Simulation summary

According to MACE-MPA-0 (machine-learned potential), AgAuInSn in P2/m, No. 10 (2/2 SL) (remark: doubtful: it relaxed to a cell whose proportions differ from the given one's by over 8%) has a B0 of 46 GPa.
According to rev-vdW-DF2, a free-standing 2D crystal of Ge₂S₅Sb₂ has an ionization potential (IP) of 5.7 eV.
At the HSEsol level, a free-standing 2D crystal of I₂Pb (parallel bilayer, I-on-Pb stacking) shows a calculated smallest valence-to-conduction band gap at the same k-point of 3.157 eV.
According to PBE, MnFe2Co in Pmmm has a formation energy per atom of 0.0 eV per atom.
According to HSE06, S₂Se₂SnZr in C2, No. 5 (1/1 SL) has a calculated bandgap energy of 1.9 eV.
According to HSEsol, a sheet of GaSe (two layers, turned 180°, Se over a hollow) has an ionization potential (IP) of 5.9 eV.
According to rev-vdW-DF2, a free-standing 2D crystal of CGe has a calculated bandgap energy of 2.0 eV.
According to PBE+D3(BJ), AsI₂S₂Sb in P2₁/m, No. 11 (2/2 SL) has a cell volume per atom of 28 Å^3/atom.
At the PET-MAD-S 1.6 (machine-learned potential) level, AlIrMo₆ in P-4m2, No. 115 (2/2 SL) shows a formation energy per atom of -0.2 eV per atom.
According to PBE, GaLaPd₂Sb in Pma2, No. 28 (2/2 SL) has a calculated bandgap energy of 0.0 eV.
According to LDA, a free-standing 2D crystal of S₂V (180°-twisted bilayer, S-on-S stacking) has a mean density of states in a window of roughly ±0.2 eV centred on EF of 0.962 states/eV per atom and a largest on-site spin moment of 0.000 μB.
According to PBE, GePd₂Si in P2₁/c, No. 14 (2/2 SL) has a mean density of states in a window of roughly ±0.4 eV centred on EF of 0.275 states/eV per atom.
According to PBEsol+D3(BJ)+SOC, a free-standing 2D crystal of CuI (180°-twisted bilayer with I in the hollow position) has an electron affinity χ of 2.9 eV.
At the MACE-MPA-0+D3(BJ) (machine-learned potential) level, CdMg₂S₄Zn in C2/m, No. 12 shows a formation energy per atom of -1.1 eV per atom.
According to vdW-DF, a free-standing 2D crystal of SSeW (bilayer, 180° twist, Se on top of S) has an interlayer binding energy Eb of the two sheets of 0.250 J m⁻².
At the PBE level, AlAsGaP in Pmm2, No. 25 (4/4 SL) shows a conduction-band effective mass of 0.17 m0.
According to PBEsol, BrCl₂CsSn perovskite in P4/mmm, No. 123 (remark: doubtful: the gap is so narrow that the bands may be inverted) has a directional harmonic mean hole mass ⟨1/mh*⟩⁻¹ of 0.041 m0.
At the PBEsol level, N₂WZr in P-3m1, No. 164 (3/3 SL) shows a mean density of states in a window of roughly ±0.4 eV centred on EF of 0.410 states/eV per atom.
According to PBE, CoRh in P4/nmm, No. 129 (2/2 SL) has a formation energy per atom of 0.1 eV per atom.
At the r2SCAN level, a free-standing 2D crystal of CoI₂ (bilayer, 180° twist, I above subsurface I) shows a largest on-site spin moment of 2.364 μB.
At the rev-vdW-DF2 level, a sheet of B2CTe (two layers, turned 180°, B over Te) shows an a of 3.069 Å, an average nearest-neighbor distance of 1.800 Å, a distance between the outermost atomic planes of 9.341 Å and a centre-to-centre interlayer spacing of 6.224 Å.
At the PBE+D3(BJ) level, a free-standing 2D crystal of MoSSe (parallel bilayer, S-on-Mo stacking) (remark: doubtful) shows an electron affinity χ of 3.6 eV.
According to HSE06@PBE, a free-standing 2D crystal of SeTeW (bilayer, parallel stacking, Te above a hollow site) has a calculated smallest valence-to-conduction band gap at the same k-point of 1.613 eV.
According to AM05, GaInSb₂ in P3m1, No. 156 (1/1 SL) (remark: doubtful: it includes the strain energy of another functional's geometry) has a formation energy per atom of -0.1 eV per atom.